Calculated properties

[HSE06] H_i in a-In-Ga-Zn-O (In:Ga:Zn = 1:3:2), mean over 3 sites with 2 Ga around the hydroxyl's O (remark: a learned potential made the glass; not checked against measurements): lowest single-hop barrier (charge +1, the proton moves to another O) = 0.62 eV
[ωB97M-V//ωB97X-D3(BJ)] gas-phase dissociative electron attachment e⁻ + Rh(C5Me5) → Rh⁻ + C5Me5 (remark: not checked against measurements; an atom's spin-orbit lowering may be too small): thermochemical threshold energy at 0 K = 2.05 eV
[r2SCAN] P6₃mc phase of GaN with 1.39% of its nitrogen atoms replaced by germanium (6.1×10²⁰ cm⁻³), periodic charge-neutral doping, pristine r2SCAN lattice constants, SOC not included (remark: not checked against measurements): shift of the valence band edge on doping (aligned at the host's cores) = -0.061 eV, spectral weight kept by the valence band edge = 76 %, share of the valence band edge on Ge = 0.7 %, spin splitting of the valence band edge (minority minus majority) = 0.011 eV, shift of the conduction band edge on doping (aligned at the host's cores) = 0.054 eV, spectral weight kept by the conduction band edge = 96 %
[ωB97M-V//ωB97X-D3(BJ)] gas-phase dissociation InCl2(StBu)⁻ → InCl(StBu) + Cl⁻ (remark: not checked against measurements): dissociation energy at 0 K = 2.21 eV